TiPt$_5$Si(114) in #139 by r2SCAN meta-GGA → electron work function 5.06 eV
ScAl3O6 in R3 by TASK → TASK-calculated energy separation between the lowest direct gap and the fundamental gap 0.15 eV